DFT results

| Formula | Symmetry | Case | Method | Ionisation energy [eV] |
|---|---|---|---|---|
| (010) monoclinic ordered Sr₀.₅Ca₀.₅O₂ surface | C2/m, no. 12 | t_film = 9.5 Å | HISS | 5.2 |
| (101) tetragonal RbIF surface | I4/mmm, no. 139 | t_film = 8.1 Å | GGA-PBEsol | 4.2 |
| (010) monoclinic Cs₂TlSb surface | P2₁/m, no. 11 | t_film = 7.1 Å | MS0 | 2.3 |
| (110) monoclinic LaYS₃ surface | P2₁/m, no. 11 | t_film = 10.6 Å | GGA-PBEsol | 5.8 |